First-principles data

vacancy of Zr in free-standing monolayer ZrNCl (β); HSE06 (remark: such values missed their lab check); acceptor ionization energy (0/-1) 1.86 eV; (0/-1) level's depth below the conduction band minimum 1.03 eV; ε(0/-1) − E_vac -5.57 eV; (-1/-2) level relative to the valence band maximum 2.50 eV; (-1/-2) level's depth below the conduction band minimum 0.39 eV; ε(-1/-2) − E_vac -4.93 eV
SiHF-Si + HO₂⁻ reaction (aqueous Si-Si oxidation, Si(100) modeled as an edge of the H-terminated Si10 cage), stepwise oxidation mechanism, 3 additional explicit waters, etchant concentration 1 mol/L; LC-ωPBE-D3(BJ)/SMD//B3LYP-D4 (remark: this method missed its lab check; the change with temperature is unreliable); log10 of the Eyring rate constant per bond (s⁻¹) at 80 °C and 1 M etchant 5.8
H-passivated Si₀.₅Ge₀.₅(100)-2×1 (one H on every dimer atom) after an uptake of 4.9 HCl/nm², recoil ejection of SiCl3 from the surface, whole SiCl₃ group kicked along the outward surface normal, 1 Si–Ge bond to the surface, group's Si atom 1.18 Å below the topmost atom, 1.22 nm² cell, 0 K; r2SCAN; d(Si–Ge) for the bond to the surface before the kick 2.38 Å; mean Si-Cl bond length within the group (before the kick) 2.04 Å; net Bader charge on the group before the kick -0.04 e
hydroxylated monoclinic HfO2(-111), with 2.3 terminal OH and 2.3 bridging OH per nm², C atom (in C6H15O3Si; bonded to 3 H and C; one of 3 alike) of the adsorbed product of the step O-H* + Si(OEt)4 → O-Si(OEt)3* + EtOH, coverage 0.76 per nm²; r2SCAN on r2SCAN+rVV10 geometries (remark: the product may have lower forms); initial-state Bader charge of C (no core hole) 0.05 e; Bader charge of C with the core hole (hole charge included) -1.07 e; change in adsorbate Bader electron population from the ground state to the core-hole state (overestimates electron transfer) 0.10; full span of initial-state C 1s XPS shifts within the set of like atoms (highest − lowest) 0.07 eV
GaAs, As self-interstitial (Asᵢ), most favourable atomic arrangement for each defect charge; r2SCAN; lowest principal elastic dipole moment at charge -1 and E_F = E_v (positive sign: defect expands the lattice) 8.9 eV; median eigenvalue of P_ij for q = -1 and E_F = E_v (positive = lattice expansion) 12.4 eV; largest eigenvalue of the defect force-dipole tensor at charge -1, with the Fermi level at the valence band edge (positive when the defect expands the lattice) 17.6 eV
adsorbate-free Rh(111), surface Rh atom (bonded to 9 Rh, and to S of the adsorbate; 0.1 Å above the adsorbate-free surface's top heavy atom) beside intact adsorbed thiophene, surface concentration Γ = 1.01 nm⁻²; r2SCAN on r2SCAN+rVV10 geometries (remark: at best metastable, as a reacted form is lower); initial-state Bader charge of Rh (no core hole) 0.01 e; Bader charge of Rh with the core hole (hole charge included) -0.10 e
a-InGaZnO₄ obtained at a quenching rate of 3 K ps⁻¹, O atom (bonded to 2 In and 2 Ga at 1.85 to 2.45 Å), quenched, defect-free, sample ID 1; r2SCAN with semicore states (remark: such values missed their lab check; a learned potential made the glass); oxygen-17 quadrupolar coupling C_Q 3.49 MHz
CH₃NCH(ads) → CH₃N(ads) + CH(ads) on mixed-terminated (Al/Rh) RhAl(110); optB88-vdW//rev-vdW-DF2 (remark: the same calculation in rev-vdW-DF2 missed its lab check); barrier height from the adsorbed reactant to the transition state 1.46 eV
gas-phase reaction SeH(tBu) → SeH + tBu; a collision-limit estimate on ωB97M(2)//PBE0-D3(BJ) (remark: not checked against measurements); log₁₀ of the upper-bound high-pressure-limit rate coefficient in s⁻¹ at 200 °C -10.2; log₁₀ of the upper-bound high-pressure-limit rate coefficient in s⁻¹ at 300 °C -5.3; log₁₀ of the upper-bound high-pressure-limit rate coefficient in s⁻¹ at 400 °C -1.8
interstitial H in amorphous In-Ga oxide (In:Ga = 1:2), 180-atom sample no. 4; HSE06 (relaxed in HSE06) (remark: a learned potential made the glass; not checked against measurements; the RPA puts such levels lower in energy); charge transition level ε(+1/-1) below the CBM using the lowest-energy site of each charge state (-1 state restricted to the hydride) -0.77 eV; depth of the thermodynamic transition level ε(+1/-1) below the CBM, using the most stable site for each charge -0.48 eV
gas-phase dissociative electron attachment e⁻ + SnMe3Cl → SnMe3⁻ + Cl; CCSD(T)//ωB97X-D3(BJ) (remark: not checked against measurements); thermochemical threshold E_th(0 K) 2.64 eV
Cu2Cd Laves phase in P63/mmc; PBEsol + Boltzmann transport (remark: the same calculation in r2SCAN missed its lab check); a-axis phonon-limited resistivity at 673 K 14.7 μΩ cm; ρ_ph along the c axis at 673 K 18.8 μΩ cm; ρ_ph,avg at 673 K (average over directions) 15.8 μΩ cm